Relaxed structures from a DFT study of F on N's site next to Fe on Ga's site in GaN (P63mc)

They can include metastable forms, forms that only their symmetry keeps from distorting, and reference structures, such as a clean host or a free molecule. Many lattices were held, and may come from another functional. Learned potentials proposed many of the starting structures, and made any amorphous part.

A supercell with the defect (1 F, 1 Fe, 77 Ga and 77 N atoms, charge +2, net moment 5 μB), relaxed in r2SCAN:
156
Lattice="11.1438 -2.7574 5.1846 -1.592 -8.2721 10.3692 6.3679 -5.5148 -10.3692" pbc="T T T"
N 7.963 -6.442 -8.414
Ga 6.368 -7.359 -7.781
N 6.368 -7.353 -5.822
N 9.554 -7.353 -5.821
N 12.735 -7.356 -5.823
N 4.758 -4.604 -5.824
Ga 6.368 -9.197 -5.184
Ga 4.774 -6.452 -5.199
Ga 7.963 -6.455 -5.194
Ga 11.147 -6.436 -5.186
N 6.362 -9.192 -3.229
N 9.551 -9.198 -3.233
N 12.735 -9.194 -3.231
N 15.918 -9.2 -3.233
N 4.783 -6.441 -3.24
N 7.956 -6.444 -3.235
N 11.14 -6.434 -3.232
N 3.173 -3.666 -3.24
F 6.327 -3.655 -3.233
Ga 4.775 -10.118 -2.584
Ga 7.956 -10.108 -2.591
Ga 11.146 -10.112 -2.592
Ga 14.325 -10.112 -2.594
Ga 6.369 -7.371 -2.576
Ga 9.569 -7.374 -2.589
Ga 12.731 -7.358 -2.595
Ga 15.894 -7.368 -2.633
Fe 8.066 -4.657 -2.559
Ga 4.552 -4.719 -2.511
N 6.368 -12.867 -0.629
N 4.776 -10.111 -0.629
N 7.963 -10.11 -0.64
N 11.145 -10.113 -0.641
N 14.327 -10.112 -0.639
N 6.369 -7.353 -0.635
N 9.55 -7.354 -0.642
N 12.733 -7.354 -0.64
N 3.187 -7.349 -0.642
N 4.777 -4.596 -0.637
N 7.962 -4.596 -0.646
N 11.143 -4.594 -0.64
N 3.185 -1.839 -0.634
Ga 14.33 -11.953 -0.001
Ga 4.775 -11.949 0.006
Ga 7.962 -11.945 -0.002
Ga 11.146 -11.947 0.002
Ga 6.373 -9.197 -0.001
Ga 9.555 -9.196 0.001
Ga 12.733 -9.194 -0.002
Ga 4.778 -6.456 0.021
Ga 7.962 -6.452 0.012
Ga 11.14 -6.434 -0.002
Ga 14.308 -6.426 -0.014
Ga 3.166 -3.667 0.023
Ga 6.368 -3.677 0.006
Ga 1.585 -0.92 0
N 11.134 -6.428 1.948
N 6.366 -3.677 1.942
N 9.553 -14.708 1.96
N 14.329 -11.959 1.951
N 4.776 -11.948 1.984
N 7.969 -11.947 1.953
N 11.147 -11.949 1.952
N 3.178 -9.183 1.952
N 6.376 -9.185 1.953
N 9.554 -9.19 1.952
N 12.739 -9.19 1.952
N 1.59 -6.431 1.952
N 4.775 -6.433 1.959
N 7.959 -6.431 1.954
N 3.186 -3.679 1.96
N 9.55 -3.675 1.957
Ga 6.394 -12.881 2.557
Ga 9.561 -12.867 2.594
Ga 12.732 -12.871 2.596
Ga 4.776 -10.079 2.553
Ga 7.967 -10.107 2.588
Ga 11.142 -10.112 2.592
Ga 14.306 -10.142 2.594
Ga 9.547 -7.354 2.594
Ga 12.695 -7.357 2.595
Ga 3.177 -7.345 2.594
Ga 6.37 -7.347 2.596
Ga 1.589 -4.597 2.596
Ga 4.776 -4.596 2.599
Ga 7.96 -4.594 2.593
Ga 11.141 -4.593 2.596
Ga 3.188 -1.843 2.598
Ga 6.368 -1.84 2.599
N 9.555 -12.87 4.546
N 12.735 -12.867 4.545
N 1.59 -10.109 4.546
N 4.775 -10.091 4.546
N 7.962 -10.11 4.546
N 11.145 -10.109 4.544
N 6.368 -7.352 4.548
N 9.553 -7.353 4.544
N 12.739 -7.351 4.542
N 3.183 -7.35 4.547
N 1.592 -4.593 4.547
N 4.778 -4.595 4.546
N 7.958 -4.595 4.542
N 11.144 -4.597 4.546
N 14.329 -15.625 4.557
N 6.381 -12.874 4.554
Ga 4.771 -11.946 4.863
Ga 12.731 -14.705 5.179
Ga 7.982 -11.94 5.175
Ga 11.147 -11.946 5.183
Ga 14.323 -11.949 5.181
Ga 3.168 -9.179 5.171
Ga 6.384 -9.182 5.171
Ga 9.559 -9.187 5.184
Ga 12.733 -9.191 5.186
Ga 1.587 -6.43 5.182
Ga 4.776 -6.431 5.183
Ga 7.964 -6.431 5.18
Ga 11.141 -6.433 5.187
Ga 3.185 -3.681 5.184
Ga 6.368 -3.678 5.186
Ga 9.549 -3.682 5.179
N 12.726 -14.703 7.136
N 7.966 -11.942 7.134
N 11.146 -11.945 7.136
N 3.169 -9.19 7.13
N 6.379 -9.198 7.13
N 9.551 -9.19 7.136
N 1.58 -6.431 7.136
N 4.776 -6.441 7.138
N 7.967 -6.434 7.134
N 11.146 -6.435 7.138
Ga 9.576 -12.875 7.781
Ga 12.734 -12.865 7.772
Ga 1.576 -10.101 7.793
Ga 7.979 -10.103 7.795
Ga 11.145 -10.108 7.778
Ga -0.007 -7.352 7.784
Ga 9.558 -7.352 7.779
Ga 3.166 -7.317 7.779
Ga 6.385 -7.322 7.779
Ga 4.772 -9.857 7.859
N 4.776 -10.111 9.733
N 7.962 -10.11 9.736
N 11.143 -10.11 9.73
N 3.186 -7.357 9.728
N 6.368 -7.358 9.728
N 9.553 -7.353 9.731
Ga 7.976 -11.94 10.383
Ga 11.14 -11.943 10.371
Ga 3.165 -9.182 10.392
Ga 6.388 -9.184 10.393
Ga 9.559 -9.187 10.376
N 11.143 -11.949 12.325
N 6.367 -9.195 12.33
N 9.55 -9.194 12.327
Ga 7.962 -10.11 12.972

A supercell with the defect (1 F, 1 Fe, 35 Ga and 35 N atoms, charge +2, net moment 5 μB), relaxed in r2SCAN:
72
Lattice="-7.9599 2.7574 5.1846 7.9599 -2.7574 5.1846 4.7759 8.2721 5.1846" pbc="T T T"
N 0.01 1.829 1.946
Ga 1.61 0.924 2.607
Ga -1.596 1.166 2.675
N 6.367 -1.822 4.545
N 1.596 0.919 4.547
N 4.778 0.922 4.546
N -3.183 3.675 4.541
N 0.001 3.674 4.543
N 3.185 3.679 4.546
N -1.591 0.917 4.553
Ga 4.765 -0.907 5.174
Ga -3.203 1.85 5.198
Ga 0.023 1.844 5.194
Ga 3.189 1.839 5.183
Ga 6.368 1.836 5.182
Ga -1.593 4.59 5.186
Ga 1.594 4.582 5.173
Ga 4.776 4.578 5.177
N 4.763 -0.917 7.13
N -3.186 1.846 7.139
N 0.007 1.835 7.136
N 3.174 1.843 7.133
N 6.369 1.829 7.135
N -4.776 4.598 7.137
N -1.588 4.595 7.137
N 1.6 4.591 7.129
N 4.774 4.586 7.134
N 7.952 4.597 7.14
N -0.007 7.363 7.13
F 3.146 7.373 7.135
N 6.375 7.357 7.136
Ga -1.592 0.944 7.746
Ga 9.533 3.666 7.745
Ga 1.596 0.918 7.781
Ga 7.97 0.94 7.779
Ga 4.76 0.951 7.779
Ga -3.185 3.686 7.78
Ga -0.017 3.656 7.779
Ga 3.183 3.665 7.791
Ga 6.377 3.657 7.783
Ga -4.776 6.43 7.779
Ga -1.622 6.427 7.777
Fe 4.882 6.371 7.816
Ga 7.978 6.431 7.784
Ga -0.006 9.196 7.79
Ga 1.377 6.315 7.858
N 1.592 0.918 9.732
N 0.003 3.677 9.727
N 3.185 3.673 9.731
N 6.368 3.673 9.729
N 9.537 3.67 9.728
N -1.589 6.435 9.726
N 1.594 6.435 9.737
N 4.777 6.433 9.732
N 7.961 6.434 9.731
N -3.174 9.185 9.734
N -0.001 9.191 9.734
Ga 11.139 4.597 10.068
Ga 0.013 1.842 10.359
Ga 3.187 1.833 10.373
Ga 1.597 4.572 10.378
Ga 4.774 4.574 10.371
Ga 7.945 4.602 10.359
Ga -0.019 7.364 10.383
Ga 3.184 7.352 10.376
Ga 6.382 7.364 10.375
Ga -1.582 10.12 10.364
N 1.595 4.591 12.32
N 4.771 4.593 12.318
N 3.182 7.355 12.334
N 6.376 7.353 12.322
Ga 4.796 6.425 12.929

A supercell with the defect (1 F, 1 Fe, 35 Ga and 35 N atoms, charge +2, net moment 5 μB), relaxed in HSE06:
72
Lattice="-7.9599 2.7574 5.1846 7.9599 -2.7574 5.1846 4.7759 8.2721 5.1846" pbc="T T T"
N 0.008 1.831 1.948
Ga 1.61 0.927 2.606
Ga -1.596 1.181 2.681
N 6.367 -1.825 4.543
N 1.596 0.921 4.548
N 4.777 0.921 4.547
N -3.184 3.676 4.542
N 0 3.674 4.543
N 3.184 3.68 4.547
N -1.593 0.919 4.554
Ga 4.766 -0.908 5.173
Ga 0.023 1.844 5.194
Ga 3.189 1.841 5.182
Ga 6.367 1.836 5.182
Ga -3.204 1.851 5.198
Ga -1.594 4.591 5.185
Ga 1.592 4.582 5.173
Ga 4.775 4.578 5.175
N 4.766 -0.917 7.132
N -3.184 1.846 7.139
N 0.008 1.833 7.135
N 3.175 1.844 7.134
N 6.37 1.828 7.136
N -4.776 4.599 7.138
N -1.588 4.594 7.137
N 1.597 4.592 7.132
N 4.775 4.584 7.134
N 7.952 4.597 7.14
N -0.007 7.361 7.132
F 3.162 7.363 7.146
N 6.38 7.36 7.136
Ga -1.591 0.944 7.742
Ga 9.532 3.664 7.741
Ga 1.597 0.918 7.781
Ga 7.972 0.942 7.779
Ga 4.759 0.953 7.778
Ga -3.185 3.686 7.78
Ga -0.019 3.653 7.778
Ga 3.181 3.665 7.79
Ga 6.377 3.655 7.781
Ga -4.776 6.431 7.779
Ga -1.624 6.425 7.776
Fe 4.89 6.369 7.817
Ga 7.982 6.432 7.783
Ga -0.004 9.196 7.79
Ga 1.364 6.307 7.865
N 1.592 0.92 9.733
N 0.001 3.676 9.728
N 3.184 3.674 9.731
N 6.368 3.673 9.729
N 9.538 3.67 9.727
N -1.59 6.435 9.727
N 1.59 6.433 9.739
N 4.777 6.435 9.736
N 7.962 6.434 9.732
N -3.174 9.187 9.732
N -0.001 9.191 9.734
Ga 11.139 4.596 10.045
Ga 0.011 1.841 10.359
Ga 3.186 1.836 10.373
Ga 1.595 4.569 10.378
Ga 4.774 4.574 10.371
Ga 7.946 4.601 10.358
Ga -0.021 7.365 10.384
Ga 3.182 7.352 10.374
Ga 6.384 7.366 10.376
Ga -1.582 10.122 10.362
N 1.595 4.59 12.32
N 4.771 4.593 12.318
N 3.183 7.354 12.335
N 6.379 7.354 12.323
Ga 4.8 6.424 12.923

A supercell with the defect (1 F, 1 Fe, 35 Ga and 35 N atoms, charge +2, net moment 5 μB), relaxed in PBEsol:
72
Lattice="-7.9599 2.7574 5.1846 7.9599 -2.7574 5.1846 4.7759 8.2721 5.1846" pbc="T T T"
N 0.011 1.831 1.945
Ga 1.608 0.923 2.608
Ga -1.595 1.169 2.675
N 6.368 -1.822 4.544
N 1.596 0.92 4.547
N 4.778 0.922 4.546
N -3.183 3.675 4.542
N 0.001 3.674 4.543
N 3.186 3.679 4.547
N -1.592 0.918 4.554
Ga 4.766 -0.908 5.174
Ga -3.204 1.85 5.198
Ga 0.023 1.844 5.195
Ga 3.189 1.84 5.184
Ga 6.368 1.836 5.183
Ga -1.593 4.59 5.186
Ga 1.593 4.582 5.173
Ga 4.777 4.579 5.177
N 4.763 -0.915 7.131
N -3.188 1.846 7.139
N 0.007 1.835 7.136
N 3.174 1.844 7.134
N 6.369 1.83 7.135
N -4.777 4.597 7.138
N -1.589 4.595 7.137
N 1.6 4.59 7.128
N 4.774 4.591 7.135
N 7.952 4.597 7.139
N -0.008 7.363 7.13
F 3.139 7.378 7.128
N 6.371 7.355 7.137
Ga -1.592 0.943 7.745
Ga 9.534 3.666 7.744
Ga 1.596 0.918 7.782
Ga 7.97 0.941 7.78
Ga 4.76 0.952 7.78
Ga -3.186 3.686 7.781
Ga -0.017 3.656 7.779
Ga 3.184 3.667 7.792
Ga 6.378 3.659 7.784
Ga -4.775 6.43 7.78
Ga -1.621 6.426 7.777
Fe 4.894 6.364 7.824
Ga 7.977 6.43 7.785
Ga -0.005 9.196 7.79
Ga 1.376 6.313 7.859
N 1.592 0.917 9.734
N 0.002 3.677 9.727
N 3.184 3.672 9.731
N 6.368 3.672 9.729
N 9.537 3.67 9.727
N -1.589 6.435 9.726
N 1.593 6.433 9.738
N 4.779 6.432 9.729
N 7.962 6.434 9.732
N -3.173 9.185 9.731
N -0.001 9.191 9.734
Ga 11.14 4.596 10.068
Ga 0.012 1.842 10.359
Ga 3.186 1.833 10.374
Ga 1.597 4.571 10.379
Ga 4.773 4.573 10.37
Ga 7.945 4.601 10.359
Ga -0.019 7.364 10.383
Ga 3.184 7.352 10.372
Ga 6.383 7.366 10.374
Ga -1.583 10.118 10.365
N 1.596 4.591 12.32
N 4.771 4.592 12.317
N 3.182 7.354 12.33
N 6.377 7.354 12.321
Ga 4.797 6.425 12.926

A supercell with the defect (1 F, 1 Fe, 35 Ga and 35 N atoms, charge +2, net moment 5 μB), relaxed in RPBE:
72
Lattice="-7.9599 2.7574 5.1846 7.9599 -2.7574 5.1846 4.7759 8.2721 5.1846" pbc="T T T"
N 0.013 1.828 1.944
Ga 1.609 0.924 2.608
Ga -1.595 1.168 2.675
N 6.368 -1.821 4.547
N 1.596 0.92 4.548
N 4.779 0.922 4.545
N -3.182 3.673 4.541
N 0.001 3.673 4.542
N 3.186 3.679 4.546
N -1.591 0.915 4.555
Ga 4.765 -0.907 5.174
Ga -3.203 1.849 5.199
Ga 0.022 1.843 5.195
Ga 3.189 1.84 5.183
Ga 6.369 1.836 5.182
Ga -1.593 4.589 5.185
Ga 1.594 4.581 5.172
Ga 4.777 4.578 5.177
N 4.762 -0.917 7.129
N -3.187 1.846 7.14
N 0.007 1.834 7.136
N 3.173 1.843 7.133
N 6.369 1.829 7.134
N -4.776 4.598 7.137
N -1.587 4.595 7.136
N 1.603 4.591 7.127
N 4.773 4.589 7.133
N 7.951 4.597 7.14
N -0.007 7.365 7.129
F 3.131 7.383 7.119
N 6.371 7.357 7.136
Ga -1.592 0.944 7.749
Ga 9.533 3.666 7.747
Ga 1.596 0.917 7.782
Ga 7.971 0.939 7.779
Ga 4.759 0.951 7.778
Ga -3.184 3.687 7.78
Ga -0.015 3.657 7.778
Ga 3.184 3.666 7.792
Ga 6.377 3.657 7.783
Ga -4.775 6.43 7.779
Ga -1.621 6.427 7.775
Fe 4.887 6.367 7.82
Ga 7.976 6.431 7.784
Ga -0.005 9.196 7.791
Ga 1.377 6.314 7.859
N 1.593 0.918 9.733
N 0.003 3.678 9.727
N 3.185 3.672 9.731
N 6.367 3.672 9.729
N 9.536 3.669 9.731
N -1.587 6.435 9.726
N 1.596 6.435 9.739
N 4.777 6.434 9.731
N 7.961 6.434 9.731
N -3.172 9.184 9.736
N 0 9.19 9.734
Ga 11.14 4.597 10.073
Ga 0.013 1.843 10.358
Ga 3.187 1.832 10.373
Ga 1.597 4.572 10.379
Ga 4.773 4.574 10.37
Ga 7.944 4.601 10.359
Ga -0.018 7.363 10.383
Ga 3.185 7.352 10.377
Ga 6.382 7.365 10.375
Ga -1.582 10.119 10.365
N 1.596 4.591 12.32
N 4.771 4.594 12.317
N 3.182 7.355 12.336
N 6.377 7.353 12.322
Ga 4.797 6.425 12.93
